At the level of a mean-field microkinetic model on r2SCAN+rVV10//rev-vdW-DF2 (worse than guessing on published processes), thermal ALD of Co on Co(0001) from CoCp2, then (CH3)3CNH2 (doses: 10 Pa for 2 s then 100 Pa for 10 s, with 5 s purges) (remark: this model missed its lab check; the model has no sink for the precursor's carbon, so any that stays limits growth; saturation is unsure, as dense layers rebuild the surface; no growth of Co, with solid C favoured; that may be false, as this functional puts deposition too far uphill) shows a net Co growth per cycle (100 °C) of 0.00 atoms/nm², a net Co growth per cycle (200 °C) of 0.00 atoms/nm², a net Co growth per cycle (300 °C) of 0.00 atoms/nm² and a net Co growth per cycle (400 °C) of 0.00 atoms/nm².
At the level of a mean-field microkinetic model on rev-vdW-DF2 (worse than guessing on published processes), thermal atomic layer deposition of CoSi₂ on Co/Si-terminated CoSi₂(110), first dose [Co(iPr-amd)2], second dose SiH₂I₂ (doses: 10 Pa for 2 s then 100 Pa for 10 s, with 5 s purges, iPr-amd: N,N'-diisopropylacetamidinate) (remark: this model missed its lab check; the precursor already loosens a ligand as it lands; the model has no sink for the precursor's carbon, so any that stays limits growth; no growth of CoSi2, with solid C favoured; that may be false, as this functional puts deposition too far uphill) shows a net Co growth per cycle (200 °C) of 0.00 atoms/nm², a net Si growth per cycle (200 °C) of 0.00 atoms/nm², a net Co growth per cycle (300 °C) of 0.00 atoms/nm² and a net Si growth per cycle (300 °C) of 0.00 atoms/nm².